Relaxed structures from a DFT study of GeH4 adsorbed on fluorinated bixbyite In2O3(111), with 3.4 bridging F per nm²

They can include metastable forms and reference structures, such as a clean host or a free molecule. Learned potentials proposed many of the starting structures, and made any amorphous part.

A slab (F12GeH4In48O66), relaxed in r2SCAN+rVV10 with the first 43 atoms held:
131
Lattice="14.3236 0 0 -7.1618 12.4046 0 0 0 26" pbc="T T F"
F 4.151 0.143 5.001
F 12.12 3.526 5
F 5.206 8.733 5
F -0.077 6.39 5.285
F 1.662 9.144 5.285
F -1.592 9.274 5.285
O 3.451 6.006 5.653
O -3.689 6.41 5.653
O 0.231 12.391 5.653
O 8.844 3.03 5.839
O 5.36 3.228 5.839
O 7.274 6.145 5.839
O 10.521 0.148 5.889
O 2.026 3.216 5.889
O 8.93 9.039 5.889
In -1.907 5.341 6.19
In 3.485 8.084 6.189
In -1.586 11.382 6.19
In 3.672 1.929 6.34
In 7.034 1.99 6.258
In 10.812 2.217 6.339
In 9.079 5.097 6.258
In 5.365 5.315 6.258
In 6.994 8.256 6.339
In -0.003 8.269 6.433
In 1.715 5.209 6.535
In -3.512 8.311 6.535
In 1.789 11.287 6.535
In 0.351 2.24 6.654
In -5.401 10.977 6.654
In 5.042 11.591 6.654
O 1.878 0.639 6.799
O 12.827 1.309 6.797
O 6.772 10.455 6.797
O -0.246 4.362 7.107
O 3.502 10.012 7.106
O -3.265 10.432 7.107
O 5.278 0.785 7.202
O 11.001 4.179 7.202
O 5.2 7.438 7.201
O -1.668 7.31 7.318
O 1.661 7.307 7.317
O -0.001 10.191 7.318
O 7.312 2.248 8.328
O 5.449 4.945 8.328
O 8.717 5.209 8.328
O 10.553 1.845 8.535
O 3.479 2.34 8.536
O 7.445 8.218 8.535
O 1.934 4.872 8.707
O -3.913 8.29 8.708
O 1.971 11.645 8.708
O 0.293 2.021 8.835
O -5.561 11.137 8.835
O 5.26 11.649 8.834
In 2.059 0.867 9.153
In 5.419 1.288 9.207
In 12.538 1.351 9.154
In 10.494 4.05 9.207
In 5.565 7.064 9.207
In 6.88 10.184 9.153
In -0.001 4.14 9.313
In -3.58 10.332 9.313
In 3.573 10.335 9.312
In 7.159 4.134 9.367
In 8.757 1.205 9.463
In 3.824 4.215 9.463
In 1.782 6.92 9.473
In 8.897 6.982 9.463
In -2.063 7.398 9.473
In 0.273 10.489 9.473
O -0.3 6.245 9.788
O 1.899 9.024 9.787
O -1.607 9.539 9.788
O -1.928 3.395 9.932
O 5.181 9.039 9.931
O -3.262 12.373 9.932
O 6.878 0.052 10.122
O 10.834 5.931 10.122
O 3.765 6.418 10.122
O 5.597 3.043 10.38
O 8.885 3.327 10.38
O 6.995 6.032 10.38
O 1.663 0.965 11.298
O 12.652 0.959 11.299
O 7.163 10.478 11.298
O 9.126 0.847 11.466
O 0.252 3.931 11.521
O 3.329 4.074 11.466
O 9.023 7.48 11.466
O -3.888 10.218 11.521
O 3.627 10.659 11.521
O 1.495 6.964 11.8
O -1.881 7.624 11.8
O 0.378 10.218 11.801
In -0.352 6.035 11.979
In 2.107 9.083 11.979
In -1.763 9.689 11.978
In -1.71 3.059 12.098
In 5.363 9.395 12.098
In -3.661 12.352 12.098
In 14.321 -0.001 12.164
In 7.33 0.012 12.313
In 3.504 6.047 12.312
In 10.644 6.343 12.313
In 10.84 0.181 12.443
In 1.895 2.923 12.443
In 8.742 9.298 12.443
In 8.96 2.956 12.46
In 5.239 3.163 12.459
In 7.279 6.282 12.459
O -2.027 5.054 12.75
O 3.794 8.123 12.749
O -1.775 11.63 12.749
O 7.054 2.115 12.877
O 8.96 5.052 12.876
O 5.463 5.234 12.876
O 3.665 1.842 13.013
O 10.89 2.254 13.012
O 6.922 8.306 13.012
F 0.059 1.882 13.33
F -5.565 11.409 13.33
F 5.498 11.515 13.33
F 2.173 4.761 13.642
F -4.127 8.141 13.642
F 1.948 11.906 13.642
H -0.243 6.846 14.397
H 1.342 8.761 14.4
H -1.108 9.176 14.406
Ge -0.003 8.259 14.931
H 0 8.252 16.445

A slab (F12GeH4In48O66), relaxed in r2SCAN+rVV10 with the first 43 atoms held:
131
Lattice="14.3236 0 0 -7.1618 12.4046 0 0 0 26" pbc="T T F"
F 4.151 0.143 5.001
F 12.12 3.526 5
F 5.206 8.733 5
F -0.077 6.39 5.285
F 1.662 9.144 5.285
F -1.592 9.274 5.285
O 3.451 6.006 5.653
O -3.689 6.41 5.653
O 0.231 12.391 5.653
O 8.844 3.03 5.839
O 5.36 3.228 5.839
O 7.274 6.145 5.839
O 10.521 0.148 5.889
O 2.026 3.216 5.889
O 8.93 9.039 5.889
In -1.907 5.341 6.19
In 3.485 8.084 6.189
In -1.586 11.382 6.19
In 3.672 1.929 6.34
In 7.034 1.99 6.258
In 10.812 2.217 6.339
In 9.079 5.097 6.258
In 5.365 5.315 6.258
In 6.994 8.256 6.339
In -0.003 8.269 6.433
In 1.715 5.209 6.535
In -3.512 8.311 6.535
In 1.789 11.287 6.535
In 0.351 2.24 6.654
In -5.401 10.977 6.654
In 5.042 11.591 6.654
O 1.878 0.639 6.799
O 12.827 1.309 6.797
O 6.772 10.455 6.797
O -0.246 4.362 7.107
O 3.502 10.012 7.106
O -3.265 10.432 7.107
O 5.278 0.785 7.202
O 11.001 4.179 7.202
O 5.2 7.438 7.201
O -1.668 7.31 7.318
O 1.661 7.307 7.317
O -0.001 10.191 7.318
O 7.312 2.246 8.328
O 5.448 4.945 8.328
O 8.715 5.208 8.327
O 10.553 1.844 8.535
O 3.48 2.339 8.536
O 7.445 8.219 8.535
O 1.934 4.872 8.707
O -3.912 8.291 8.709
O 1.97 11.645 8.707
O 0.293 2.022 8.835
O -5.56 11.136 8.835
O 5.261 11.65 8.834
In 2.059 0.867 9.153
In 5.42 1.286 9.208
In 12.539 1.352 9.153
In 10.493 4.048 9.206
In 5.565 7.065 9.206
In 6.88 10.184 9.153
In -0.002 4.141 9.314
In -3.578 10.332 9.316
In 3.574 10.337 9.31
In 7.158 4.133 9.366
In 8.757 1.204 9.463
In 3.823 4.215 9.463
In 1.782 6.919 9.471
In 8.896 6.982 9.461
In -2.064 7.398 9.475
In 0.271 10.489 9.472
O -0.3 6.247 9.79
O 1.895 9.026 9.783
O -1.604 9.537 9.796
O -1.928 3.396 9.931
O 5.18 9.04 9.931
O -3.262 12.373 9.93
O 6.88 0.05 10.124
O 10.832 5.93 10.12
O 3.765 6.42 10.122
O 5.597 3.041 10.38
O 8.884 3.327 10.38
O 6.994 6.032 10.379
O 1.663 0.966 11.297
O 12.652 0.96 11.298
O 7.162 10.48 11.297
O 9.126 0.848 11.466
O 0.252 3.934 11.52
O 3.33 4.076 11.465
O 9.02 7.482 11.463
O -3.885 10.218 11.526
O 3.627 10.662 11.516
O 1.499 6.965 11.795
O -1.893 7.62 11.802
O 0.382 10.211 11.823
In -0.351 6.04 11.983
In 2.11 9.082 11.966
In -1.76 9.687 11.992
In -1.709 3.062 12.097
In 5.36 9.399 12.097
In -3.66 12.354 12.096
In 14.321 0.001 12.163
In 7.333 0.013 12.318
In 3.503 6.048 12.313
In 10.638 6.338 12.306
In 10.841 0.184 12.443
In 1.895 2.925 12.442
In 8.738 9.301 12.439
In 8.959 2.957 12.459
In 5.238 3.164 12.459
In 7.276 6.284 12.457
O -1.773 11.639 12.742
O -2.026 5.056 12.752
O 3.788 8.128 12.752
O 7.054 2.118 12.877
O 8.958 5.053 12.876
O 5.462 5.236 12.876
O 3.664 1.845 13.012
O 10.891 2.258 13.01
O 6.917 8.306 13.008
F 0.058 1.885 13.329
F -5.568 11.41 13.331
F 5.497 11.515 13.328
F 2.169 4.761 13.638
F -4.153 8.138 13.648
F 1.956 11.918 13.644
H 0.053 7.214 14.188
H -1.338 9.249 14.341
Ge -0.967 7.949 15.073
H -2.197 7.095 15.27
H -0.276 8.32 16.373

A slab (F12GeH4In48O66), relaxed in r2SCAN+rVV10 with the first 43 atoms held:
131
Lattice="14.3236 0 0 -7.1618 12.4046 0 0 0 26" pbc="T T F"
F 4.151 0.143 5.001
F 12.12 3.526 5
F 5.206 8.733 5
F -0.077 6.39 5.285
F 1.662 9.144 5.285
F -1.592 9.274 5.285
O 3.451 6.006 5.653
O -3.689 6.41 5.653
O 0.231 12.391 5.653
O 8.844 3.03 5.839
O 5.36 3.228 5.839
O 7.274 6.145 5.839
O 10.521 0.148 5.889
O 2.026 3.216 5.889
O 8.93 9.039 5.889
In -1.907 5.341 6.19
In 3.485 8.084 6.189
In -1.586 11.382 6.19
In 3.672 1.929 6.34
In 7.034 1.99 6.258
In 10.812 2.217 6.339
In 9.079 5.097 6.258
In 5.365 5.315 6.258
In 6.994 8.256 6.339
In -0.003 8.269 6.433
In 1.715 5.209 6.535
In -3.512 8.311 6.535
In 1.789 11.287 6.535
In 0.351 2.24 6.654
In -5.401 10.977 6.654
In 5.042 11.591 6.654
O 1.878 0.639 6.799
O 12.827 1.309 6.797
O 6.772 10.455 6.797
O -0.246 4.362 7.107
O 3.502 10.012 7.106
O -3.265 10.432 7.107
O 5.278 0.785 7.202
O 11.001 4.179 7.202
O 5.2 7.438 7.201
O -1.668 7.31 7.318
O 1.661 7.307 7.317
O -0.001 10.191 7.318
O 7.311 2.25 8.327
O 5.445 4.947 8.33
O 8.714 5.21 8.326
O 10.554 1.845 8.534
O 3.479 2.339 8.536
O 7.444 8.218 8.534
O 1.935 4.872 8.706
O -3.912 8.292 8.709
O 1.971 11.644 8.707
O 0.293 2.02 8.834
O -5.559 11.134 8.836
O 5.261 11.65 8.834
In 2.06 0.866 9.152
In 5.42 1.288 9.207
In 12.538 1.352 9.153
In 10.494 4.049 9.207
In 5.561 7.065 9.208
In 6.879 10.184 9.151
In 0 4.138 9.311
In -3.577 10.331 9.32
In 3.573 10.337 9.311
In 7.158 4.136 9.368
In 8.757 1.206 9.46
In 3.822 4.215 9.465
In 1.781 6.921 9.469
In 8.896 6.983 9.461
In -2.064 7.4 9.476
In 0.271 10.491 9.473
O -0.295 6.247 9.783
O 1.893 9.024 9.788
O -1.604 9.54 9.8
O -1.927 3.395 9.931
O 5.179 9.04 9.93
O -3.262 12.372 9.928
O 6.884 0.054 10.118
O 10.833 5.93 10.119
O 3.757 6.424 10.128
O 5.596 3.042 10.381
O 8.885 3.329 10.378
O 6.993 6.034 10.38
O 1.665 0.965 11.299
O 12.653 0.959 11.298
O 7.162 10.479 11.294
O 9.13 0.852 11.461
O 0.254 3.931 11.516
O 3.329 4.078 11.466
O 9.024 7.486 11.46
O -3.88 10.22 11.539
O 3.626 10.663 11.517
O 1.482 6.971 11.829
O -1.89 7.616 11.792
O 0.383 10.218 11.824
In -0.361 6.034 11.966
In 2.108 9.085 11.972
In -1.752 9.689 12.002
In -1.705 3.059 12.099
In 5.359 9.399 12.097
In -3.655 12.361 12.092
In 14.321 0 12.162
In 7.338 0.025 12.312
In 3.498 6.048 12.322
In 10.64 6.338 12.31
In 10.842 0.185 12.443
In 1.896 2.925 12.444
In 8.736 9.3 12.44
In 8.963 2.961 12.458
In 5.24 3.167 12.461
In 7.277 6.286 12.459
O 3.788 8.128 12.75
O -1.763 11.665 12.726
O -2.024 5.053 12.753
O 7.059 2.127 12.876
O 8.959 5.056 12.873
O 5.461 5.239 12.876
O 3.664 1.848 13.016
O 10.893 2.259 13.01
O 6.916 8.307 13.008
F 0.056 1.885 13.327
F -5.582 11.406 13.337
F 5.497 11.514 13.327
F 2.179 4.752 13.644
F 1.957 11.928 13.644
F -4.179 8.102 13.668
H -1.585 9.12 14.154
H -3.495 10.555 14.891
Ge -2.264 9.812 15.367
H -1.226 10.761 15.939
H -2.607 8.691 16.329

A slab (F12GeH4In48O66), relaxed in r2SCAN+rVV10 with the first 43 atoms held:
131
Lattice="14.3236 0 0 -7.1618 12.4046 0 0 0 26" pbc="T T F"
F 4.151 0.143 5.001
F 12.12 3.526 5
F 5.206 8.733 5
F -0.077 6.39 5.285
F 1.662 9.144 5.285
F -1.592 9.274 5.285
O 3.451 6.006 5.653
O -3.689 6.41 5.653
O 0.231 12.391 5.653
O 8.844 3.03 5.839
O 5.36 3.228 5.839
O 7.274 6.145 5.839
O 10.521 0.148 5.889
O 2.026 3.216 5.889
O 8.93 9.039 5.889
In -1.907 5.341 6.19
In 3.485 8.084 6.189
In -1.586 11.382 6.19
In 3.672 1.929 6.34
In 7.034 1.99 6.258
In 10.812 2.217 6.339
In 9.079 5.097 6.258
In 5.365 5.315 6.258
In 6.994 8.256 6.339
In -0.003 8.269 6.433
In 1.715 5.209 6.535
In -3.512 8.311 6.535
In 1.789 11.287 6.535
In 0.351 2.24 6.654
In -5.401 10.977 6.654
In 5.042 11.591 6.654
O 1.878 0.639 6.799
O 12.827 1.309 6.797
O 6.772 10.455 6.797
O -0.246 4.362 7.107
O 3.502 10.012 7.106
O -3.265 10.432 7.107
O 5.278 0.785 7.202
O 11.001 4.179 7.202
O 5.2 7.438 7.201
O -1.668 7.31 7.318
O 1.661 7.307 7.317
O -0.001 10.191 7.318
O 7.312 2.243 8.33
O 5.45 4.943 8.326
O 8.715 5.207 8.327
O 10.553 1.845 8.535
O 3.48 2.338 8.535
O 7.445 8.219 8.534
O 1.931 4.872 8.709
O -3.912 8.291 8.707
O 1.971 11.645 8.707
O 0.294 2.024 8.836
O -5.562 11.137 8.834
O 5.261 11.65 8.834
In 2.06 0.867 9.152
In 5.421 1.284 9.209
In 12.54 1.352 9.152
In 10.493 4.051 9.207
In 5.565 7.064 9.206
In 6.879 10.184 9.153
In -0.001 4.142 9.32
In -3.581 10.331 9.312
In 3.574 10.337 9.31
In 7.159 4.132 9.368
In 8.758 1.204 9.465
In 3.824 4.214 9.46
In 1.781 6.918 9.475
In 8.896 6.982 9.459
In -2.063 7.394 9.473
In 0.273 10.488 9.47
O -0.303 6.246 9.8
O 1.895 9.026 9.782
O -1.604 9.533 9.788
O -1.927 3.395 9.928
O 5.18 9.039 9.93
O -3.261 12.37 9.93
O 6.877 0.043 10.128
O 10.831 5.936 10.118
O 3.767 6.418 10.119
O 5.597 3.04 10.38
O 8.887 3.326 10.381
O 6.994 6.031 10.377
O 1.663 0.963 11.295
O 12.651 0.96 11.298
O 7.162 10.479 11.297
O 9.123 0.845 11.466
O 0.247 3.935 11.539
O 3.323 4.073 11.46
O 9.016 7.482 11.461
O -3.89 10.214 11.517
O 3.626 10.66 11.516
O 1.507 6.961 11.793
O -1.883 7.628 11.825
O 0.38 10.203 11.828
In -0.357 6.043 12.001
In 2.113 9.076 11.966
In -1.765 9.689 11.972
In -1.72 3.058 12.092
In 5.361 9.399 12.098
In -3.662 12.346 12.097
In 7.159 12.403 12.162
In 7.333 0.006 12.322
In 3.509 6.046 12.31
In 10.628 6.344 12.312
In 10.838 0.18 12.445
In 1.897 2.916 12.439
In 8.738 9.298 12.443
In 8.957 2.955 12.461
In 5.237 3.16 12.459
In 7.272 6.282 12.457
O -2.063 5.045 12.725
O -1.775 11.622 12.75
O 3.794 8.126 12.752
O 7.051 2.11 12.876
O 8.947 5.05 12.876
O 5.461 5.231 12.872
O 3.667 1.836 13.008
O 10.887 2.25 13.017
O 6.916 8.305 13.009
F 0.07 1.866 13.337
F -5.563 11.408 13.327
F 5.496 11.512 13.327
F -4.151 8.136 13.644
F 1.952 11.916 13.644
F 2.231 4.735 13.667
H 0.042 6.46 14.161
H -0.237 4.079 14.877
Ge -0.227 5.514 15.363
H -1.577 5.925 15.923
H 0.904 5.776 16.34

A slab (F12GeH4In48O66), relaxed in r2SCAN+rVV10 with the first 43 atoms held:
131
Lattice="14.3236 0 0 -7.1618 12.4046 0 0 0 26" pbc="T T F"
F 4.151 0.143 5.001
F 12.12 3.526 5
F 5.206 8.733 5
F -0.077 6.39 5.285
F 1.662 9.144 5.285
F -1.592 9.274 5.285
O 3.451 6.006 5.653
O -3.689 6.41 5.653
O 0.231 12.391 5.653
O 8.844 3.03 5.839
O 5.36 3.228 5.839
O 7.274 6.145 5.839
O 10.521 0.148 5.889
O 2.026 3.216 5.889
O 8.93 9.039 5.889
In -1.907 5.341 6.19
In 3.485 8.084 6.189
In -1.586 11.382 6.19
In 3.672 1.929 6.34
In 7.034 1.99 6.258
In 10.812 2.217 6.339
In 9.079 5.097 6.258
In 5.365 5.315 6.258
In 6.994 8.256 6.339
In -0.003 8.269 6.433
In 1.715 5.209 6.535
In -3.512 8.311 6.535
In 1.789 11.287 6.535
In 0.351 2.24 6.654
In -5.401 10.977 6.654
In 5.042 11.591 6.654
O 1.878 0.639 6.799
O 12.827 1.309 6.797
O 6.772 10.455 6.797
O -0.246 4.362 7.107
O 3.502 10.012 7.106
O -3.265 10.432 7.107
O 5.278 0.785 7.202
O 11.001 4.179 7.202
O 5.2 7.438 7.201
O -1.668 7.31 7.318
O 1.661 7.307 7.317
O -0.001 10.191 7.318
O 7.31 2.25 8.352
O 5.476 4.963 8.357
O 8.738 5.236 8.359
O 10.54 1.848 8.546
O 3.488 2.339 8.562
O 7.459 8.22 8.577
O 1.918 4.89 8.74
O -3.914 8.279 8.739
O 1.955 11.643 8.71
O 0.293 2.029 8.849
O -5.551 11.123 8.849
O 5.238 11.655 8.831
In 2.056 0.861 9.149
In 12.539 1.352 9.133
In 6.851 10.203 9.1
In 5.42 1.291 9.215
In 10.481 4.017 9.186
In 5.588 7.074 9.207
In -0.01 4.148 9.325
In -3.567 10.328 9.306
In 3.556 10.333 9.303
In 7.174 4.148 9.39
In -2.057 7.349 9.381
In 8.748 1.19 9.465
In 3.826 4.221 9.479
In 1.787 6.928 9.485
In 8.9 7.004 9.546
In 0.265 10.473 9.459
O 1.87 9.03 9.813
O -1.933 3.402 9.94
O -0.341 6.268 9.928
O 5.166 9.046 9.93
O -1.602 9.421 9.885
O -3.256 12.352 9.958
O 10.85 5.931 10.129
O 3.793 6.424 10.124
O 6.849 0.008 10.15
O 5.605 3.054 10.409
O 8.897 3.361 10.429
O 7.07 6.09 10.44
O 7.109 10.535 11.242
O 12.623 0.946 11.291
O 1.661 0.957 11.314
O 9.102 0.844 11.473
O 3.32 4.1 11.499
O 3.588 10.669 11.52
O 0.261 3.896 11.562
O -3.869 10.191 11.584
O 9.212 7.474 11.714
O 1.558 6.952 11.8
O 0.367 10.21 11.895
In 2.102 9.076 11.999
In -1.732 9.803 11.991
In -1.71 2.998 12.083
In -0.238 5.949 12.116
In 5.314 9.429 12.084
In -3.666 12.379 12.116
In 14.294 0.03 12.174
In 10.543 5.944 12.229
In 3.558 6.082 12.295
F -1.818 7.706 12.312
In 8.611 9.409 12.261
In 7.322 0.013 12.355
In 1.909 2.893 12.444
In 10.822 0.174 12.461
In 8.916 2.87 12.489
In 5.23 3.159 12.488
In 7.234 6.28 12.536
O -2.038 5.009 12.714
O 3.8 8.145 12.793
O -1.796 11.687 12.826
O 7.016 2.085 12.927
O 5.452 5.233 12.925
O 10.88 2.248 13.035
O 8.851 4.958 12.979
O 6.918 8.337 12.952
O 3.653 1.851 13.054
F -5.625 11.384 13.336
F 5.49 11.497 13.334
F 0.024 1.876 13.368
F 1.947 11.954 13.682
F 2.245 4.694 13.774
H 1.044 5.547 14.305
O 0.165 6.019 14.293
H -1.211 3.866 15.254
H -2.237 6.193 15.389
Ge -0.989 5.343 15.529
H -0.281 5.58 16.857
